DFT results

PET-OMat-S (machine-learned potential) gives rutile RuO$_{2}$ (-0.75% isotropic strain within the (001) plane) a strain-induced change in total energy of 1.536 meV per atom and a mean in-plane stress σ$_{∥}$ (positive = tensile) of -3.143 GPa.
PET-OMAD-S (machine-learned potential) gives Ta$_{3}$Zr$_{3}$CN$_{2}$ (P3m1) (remark: without LO-TO splitting) an ω$_{max}$(Γ) of 607 cm⁻¹.
DFT-PBEsol gives ordered Mg$_{0.75}$Hg$_{0.25}$Te (P$\bar{4}$3m) a Hill-averaged shear modulus G$_{H}$ of 11.99 GPa, a Young's modulus (Voigt–Reuss–Hill average) of 32.50 GPa, a max. Γ phonon freq. (computed cell) of 264.5 cm⁻¹, a ΔH$_{mix}$ relative to HgTe (F$\bar{4}$3m) and MgTe (F$\bar{4}$3m) of 8.977 meV per atom, a Poisson's ratio (Voigt–Reuss–Hill average) of 0.355 and a speed of sound (longitudinal, polycrystalline) of 3.327 km s⁻¹.
DFT-PBEsol predicts that Ir3Pb2Al (P4/mmm) has a ΔH$_{f}$ of 0.12 eV atom⁻¹.
SG4 predicts that LuPt (Cmcm) has a cell volume per atom of 20.4 Å³/atom.
DFT-r2SCAN gives Sc2PC (R-3m) a cell volume per atom of 15.6 Å³/atom.
EAM (force field) predicts that Ta5Mo (Cmmm) has a cell volume per atom of 17.6 Å³/atom.
DFT (LDA) predicts that Cs$_{3}$LaSc$_{2}$S$_{6}$ (Cm) has a ΔH$_{f}$ of -1.89 eV atom⁻¹.
r²SCAN0 gives Sr$_{3}$PbS$_{4}$ (Pmmm) (constrained to the Sr$_{3}$PbSe$_{4}$ lattice) a calculated band gap E$_{g}$ of 3.92 eV.
r²SCAN+SOC gives InZrTe (P4/nmm) a N(E) within ~0.2 eV of E$_{F}$ of 0.652 states/eV per atom.
PET-MAD-S 1.6 (machine-learned potential) predicts that ordered In$_{0.5}$Al$_{0.25}$Ga$_{0.25}$Se (Cm) has a cell volume per atom of 27.5 Å³/atom.
DFT-r2SCAN predicts that ordered In$_{0.2}$Ga$_{0.8}$P$_{0.8}$Sb$_{0.2}$ (R3m) (under +4.5% shear between [11$\bar{2}$0] and [1$\bar{1}$00]) has a strain-induced change in total energy of 7.021 meV per atom and a shear stress σ$_{s}$ of 2.127 GPa.
DFT-HSE06 predicts that BeNaAgSiSe$_{4}$ (I$\bar{4}$) has a calculated band gap E$_{g}$ of 2.61 eV.
DFT-PBEsol gives CsScCdF6 (P312) (remark: doubtful) a hole eff. mass (directional harmonic avg.) of 6.706 m_e.
DFT (LDA) predicts that ordered Cs$_{0.5}$Na$_{0.5}$NbO$_{3}$ (Pm) has a mean electronic dielectric constant ε$_{∞}$ of 4.356 and a n$_{avg}$ (long-wavelength limit, mean over directions) of 2.087.
DFT-r2SCAN predicts that Pd$_{9}$AlIn$_{2}$ (Immm) (+0.8% isotropic strain within the (001) plane) has a distance from In to its farthest first-shell neighbor of 2.893 Å and a strain perpendicular to the (001) plane of -1.051 %.
DFT-PBEsol predicts that CsRb$_{5}$Cl$_{2}$Br$_{4}$ (C2/m) has a bulk modulus B of 14 GPa.
PET-OMAD-S (machine-learned potential) gives VB (I4$_{1}$/amd) a structural energy difference relative to the Cmcm form of 2.17 meV per atom.
PET-OMat-S (machine-learned potential) predicts that In$_{2}$B$_{6}$N$_{5}$P$_{3}$ (P3m1) has a ΔH$_{f}$ of -0.02 eV atom⁻¹.
rev-vdW-DF2 gives Zr3Ti3CuSe2 (P-62m) a N(E) within ~0.2 eV of E$_{F}$ of 0.566 states/eV per atom.
DFT-HSE06 gives ScMgAu$_{2}$ (P4/mmm) a calculated band gap E$_{g}$ of 0.00 eV.
DFT-PBEsol predicts that ordered Cd$_{0.5}$Mg$_{0.5}$S$_{0.75}$Te$_{0.25}$ (R3m) has a ΔH$_{f}$ of -0.92 eV atom⁻¹.
DFT-HSE06 predicts that LiCdSeI (R3m) (constrained to the LiHgSeI lattice) has a calculated band gap E$_{g}$ of 2.28 eV.
SevenNet-l3i5 (machine-learned potential) gives ordered Mg$_{0.75}$Cd$_{0.25}$ZnZr (I4mm) (remark: doubtful: it relaxed to a cell whose proportions differ from the given one's by over 8%) a Hill-averaged shear modulus G$_{H}$ of 16.39 GPa, a Young's modulus (Voigt–Reuss–Hill average) of 45.29 GPa, a max. Γ phonon freq. (computed cell) of 232.9 cm⁻¹, a Poisson's ratio (Voigt–Reuss–Hill average) of 0.381, a speed of sound (longitudinal, polycrystalline) of 3.900 km s⁻¹ and a polycrystalline shear wave velocity of 1.710 km s⁻¹.
DFT-HSE06 predicts that Zr2Co2NiPd (C2/m) has a softest optical mode frequency at q = 0 (negative if unstable) of 41.37 cm⁻¹.
GAM gives ordered In$_{0.25}$Ga$_{0.5}$Al$_{0.25}$Sb (R3m) a cell volume per atom of 33.1 Å³/atom.
PET-OMAD-S (machine-learned potential) predicts that Rb$_{2}$KInBr$_{4}$ (P2/m) (+2% strain applied along the [001] axis) has a cell volume per atom of 37.5 Å³/atom.
r²SCAN+D4+SOC predicts that ordered InAs$_{0.8}$Sb$_{0.2}$ (R3m) (at 1.5 GPa) has a cell volume per atom of 28.7 Å³/atom.
PET-OMat-S (machine-learned potential) gives Nb$_{2}$PtCu (I4/mmm) a Hill-averaged shear modulus G$_{H}$ of 70.77 GPa, a Young's modulus (Voigt–Reuss–Hill average) of 187.8 GPa, an elastic stiffness coefficient c$_{11}$ of 226.6 GPa, an elastic stiffness coefficient c$_{12}$ of 176.5 GPa, an elastic stiffness coefficient c$_{13}$ of 135.9 GPa and an elastic stiffness coefficient c$_{33}$ of 276.8 GPa.
r²SCAN+rVV10 gives ordered HgSn$_{0.5}$Ge$_{0.5}$AsP (C2) a ΔH$_{f}$ of 0.00 eV atom⁻¹.
DFT-PBEsol gives LaScNi$_{2}$ (Amm2) a Poisson's ratio (Voigt–Reuss–Hill average) of 0.344, a speed of sound (longitudinal, polycrystalline) of 4.131 km s⁻¹, a polycrystalline shear wave velocity of 2.016 km s⁻¹ and a Debye temperature from elastic wave velocities of 254.2 K.
r²SCAN+D3(BJ)-ATM predicts that Si$_{2}$CN$_{4}$ (Aea2) (under +1.5% shear between [001] and [100]) has a strain-induced change in total energy of 0.820 meV per atom and a shear stress σ$_{s}$ of 1.337 GPa.